Simulation summary

We ran DD-r²SCAN on Na on Hf's site in monoclinic HfO2 in P21/c (net spin 1 μB at charge 0 and 0 μB at charge -1, in a metastable form at charge 0) (remark: the host also self-traps holes; such values missed their lab check) and found that its vertical photoionization energy for hole emission from charge state 0 is 3.08 eV.